| compound | system | functional | remark | transition-state Cl–Si bond length for the bond being broken [Å] | ν‡ (magnitude of the imaginary frequency, fixed slab) [1/cm] | net Bader charge on the adsorbate in the activated complex [e] | E_ZPE(TS) − E_ZPE(IS) [eV] |
|---|---|---|---|---|---|---|---|
| decomposition of SiHCl3* to SiHCl2* + Cl* on Co/Si-terminated CoSi(100) preloaded with 1.9 (EtCp)/nm² | 1.56 nm² surface supercell | rev-vdW-DF2 | DFT didn't follow the whole path | 2.13 | 110 | -0.15 | -0.03 |
| SiCl4* → SiCl3* + Cl* on the Si-terminated CoSi2(111) surface with 1.8 PF3/nm² preadsorbed | 1.12 nm² surface supercell | rev-vdW-DF2 | - | 2.32 | 127 | -0.34 | -0.03 |